Simulation summary

We ran rev-vdW-DF2 on the reaction HfHCp(NH)Cl* → HfH(NH)Cl* + (Cp)* on Hf/N-terminated HfN(100) (remark: a much lower path may exist) and found that its dTS(Hf-C), breaking bond is 3.06 Å, its rigid-slab imaginary frequency at the first-order saddle point, given as a positive number is 46 cm⁻¹, its net QTAIM charge on the adsorbate in the transition state is -1.11 e and its zero-point vibrational energy correction to the forward reaction barrier is -0.07 eV.
When the reaction HfCp2* + H* → Hf(Cp)* + CpH* on Si-terminated HfSi(210) (axes b < c < a) is calculated with rev-vdW-DF2 (remark: the saddle is only one stage's, and another may be higher; a lower path, on which other bonds change too, may exist; DFT didn't follow the whole path), the dTS(Hf-C), breaking bond is 2.70 Å, the transition-state C–H distance for the bond being formed is 1.11 Å, the rigid-slab imaginary frequency at the first-order saddle point, given as a positive number is 84 cm⁻¹, the net QTAIM charge on the adsorbate in the transition state is 0.22 e and the zero-point vibrational energy correction to the forward reaction barrier is 0.03 eV.